Calculated properties

Within RPBE//r²SCAN+rVV10, the reaction Co* + 2 Cl* + CO(g) → Co vacancy + CoCl2(CO)(g) at a top Co atom (originally bonded to 5 Cl) on CoCl2(10-14) facet (periodic surface cell, 1.49 nm² in area) (remark: not checked against measurements; another spin state is close in energy) is found to have an overall ΔE per removed atom of 0.06 eV.
A C-for-Si substitution (C_Si) in beta-Si3N4 (defect charge of -2) was studied in r2SCAN, where its Bader charge of one N atom 3.8 Å from the defect center equals -2.29 e and its Bader charge of one Si atom 3.9 Å from the defect center equals 3.08 e.
*CH2NH2 → *CHNH2 + *H over Ni(111) was studied in rev-vdW-DF2, where its length of the breaking C-H bond in the transition state equals 1.71 Å, its magnitude of the TS imaginary frequency with the slab atoms held fixed equals 821 cm-1, its Q_ads^TS (Bader, net) equals -0.22 e and its ΔZPE‡ (forward) equals -0.16 eV.
V on Ru's site at the antiphase boundary on (110) in RuAl (Pm-3m) (1/2[1-11] shift, after a sideways translation away from the ideal geometry) was studied in r2SCAN (remark: not checked against measurements; the reference site may not be converged; the guest's magnetic state differs between sites), where its ΔE_seg (site adjacent to the fault plane, nearest position, negative = segregation favored) equals -0.202 eV.
Within ωB97M-V//ωB97X-D3(BJ), dissociative electron capture by gaseous NbF5(CO) to give NbF4(CO)⁻ and atomic fluorine (remark: not checked against measurements) is found to have a thermodynamic threshold (T = 0 K) of 3.12 eV.
A Zn atom (neighbours O at 1.87, 1.95 and 1.97 Å; nearest metal In at 2.98 Å; 2.03 Å from the defect) at an O vacancy (charge +1; the missing O was bonded to 1 In, 1 Ga and 1 Zn; nearest metals In at 1.8 Å, Zn at 2.0 Å, Ga at 2.8 Å, In at 3.6 Å and Zn at 4.0 Å) in amorphous InGaZnO4 of low density (4.75 g/cm³) was studied in LAK on r²SCAN geometries (remark: a learned potential made the glass; this form is never the stable one in HSE06), where its s-like net spin within the atom's PAW radius equals 0.005 electrons, its np↑ − np↓ within the atomic PAW sphere equals 0.023 electrons and its d-orbital spin population in the atom's PAW sphere equals 0.018 electrons.
Within PBEsol on rescaled r²SCAN geometries, a free-standing 0.94 nm thick (10-10) film of Ru (P63/mmc) (8 atomic layers, both faces Ru-terminated and cut 0.78 Å above the next layer, 300 K, current along [1-210]) (remark: not checked against measurements; functionals differ widely on its moments) is found to have a ballistic electrical conductance per unit transverse length of 16.5 G₀/nm, a specific ballistic conductance Gb/A of 1.37 ×10¹⁵ S/m², a ballistic conductance per unit area relative to bulk of 0.929 and a bulk-normalized conductivity (CRTA, same τ as bulk) of 0.672.
Within transition-state theory on r²SCAN+rVV10, the reaction Si-H* + Ru(EtCp)2 → Si-Ru(EtCp)* + EtCpH (Ru(EtCp)2 = bis(ethylcyclopentadienyl)ruthenium) on 4H-SiC(0001) slab with every top-layer silicon atom terminated by one hydrogen atom (cell footprint 0.98 nm², gas pressure set to 10 Pa) (remark: this method missed its lab check on sticking probabilities; a lower path may exist; crowded by its periodic images; on the hexagonally stacked one of this polytype's two terraces; the saddle covers only part of the step; the saddle may be that of another motion) is found to have a log10 of the net turnover frequency in s⁻¹ at 150 °C, neglecting competing reactions of -34.3, a log10 of the net turnover frequency in s⁻¹ at 250 °C, neglecting competing reactions of -27.8, a log10 of the net turnover frequency in s⁻¹ at 350 °C, neglecting competing reactions of -23.4 and a log10 of the net turnover frequency in s⁻¹ at 450 °C, neglecting competing reactions of -20.1.